Calculations on a (110)-oriented surface of Zr3In2Al (P4/mmm) (8.7 Å thick film) with r²SCAN yield a work function of 3.86 eV.